derived from a calculation of masses (PBEsol's bands fitted to HSE06's, with spin-orbit coupling) gives AlMgTe₂I (P3m1, trigonal) a limited density-of-states mass of the electrons in HSE06 of 0.35 mₑ.
derived from a calculation of masses (PBEsol's bands fitted to HSE06's, without spin-orbit coupling) gives CdI2-type silicon(IV) sulfide (P-3m1, trigonal) a limited density-of-states mass of the electrons in HSE06 of 1.78 mₑ.
derived from a calculation of masses (PBEsol's bands fitted to HSE06's, without spin-orbit coupling) gives ZrS3 (P21/m) a limited density-of-states mass of the electrons in HSE06 of 0.86 mₑ.
derived from a calculation of masses (PBEsol's bands fitted to HSE06's, with spin-orbit coupling) predicts that thallium monoiodide (Cmcm, orthorhombic) has a limited density-of-states mass of the electrons in HSE06 of 0.66 mₑ.
derived from a calculation of masses (PBEsol's bands fitted to HSE06's, without spin-orbit coupling) predicts that Mg₅SrSb₄ (P-3m1, trigonal) (carriers: electrons) has a limited density-of-states mass of the electrons in HSE06 of 1.44 mₑ.
derived from a calculation of masses (PBEsol's bands fitted to HSE06's, without spin-orbit coupling) predicts that ZrSeS (P2₁/m, monoclinic) has a limited density-of-states mass of the electrons in HSE06 of 1.15 mₑ.
derived from a calculation of masses (PBEsol's bands fitted to HSE06's, with spin-orbit coupling) gives 2H-MoSeS (P63mc) a limited density-of-states mass of the electrons in HSE06 of 1.94 mₑ.